At the PBEsol+DMFT level, Nb-site vanadium in NbCoAl in No. 107 (1 in 9) shows a largest lasting moment of a d shell in the paramagnet of 0.807 μB and a largest instantaneous moment of a d shell of 2.044 μB. At the PBEsol+DMFT level, a neutral vacant Ni site (next to 6 Au and 6 Ni) in Ni₇Au₂ in No. 162 (27-atom cell) shows a largest lasting moment of a d shell in the paramagnet of 0.451 μB and a largest instantaneous moment of a d shell of 1.043 μB. At the PBEsol+DMFT level, C-site Cl in MAX-phase V₂GaC (1 in 8) shows a largest lasting moment of a d shell in the paramagnet of 0.207 μB and a largest instantaneous moment of a d shell of 1.856 μB. At the PBEsol+DMFT level, a (10-11) thin film of VSn (about 8 Å thick, with In for the outermost Sn) shows a largest lasting moment of a d shell in the paramagnet of 0.823 μB, a largest instantaneous moment of a d shell of 2.143 μB and a mass enhancement of the quasiparticles of 1.542. At the PBEsol+DMFT level, ScTi₂Co₃ in No. 123 shows a largest lasting moment of a d shell in the paramagnet of 0.416 μB and a largest instantaneous moment of a d shell of 1.620 μB. At the PBEsol+DMFT level, the (001) surface of FeAl in Imma (12.3 Å film) shows a largest lasting moment of a d shell in the paramagnet of 2.038 μB and a largest instantaneous moment of a d shell of 2.402 μB. According to PBEsol+DMFT, Ti-site Mg (next to 4 Co, 1 Ir and 9 Ti) in Ti₄IrCo in No. 123 (1 in 16) has a largest lasting moment of a d shell in the paramagnet of 0.311 μB and a largest instantaneous moment of a d shell of 1.666 μB. At the PBEsol+DMFT level, V4SnC2Se in P-6m2 shows a largest lasting moment of a d shell in the paramagnet of 0.226 μB, a largest instantaneous moment of a d shell of 1.826 μB and a mass enhancement of the quasiparticles of 1.286.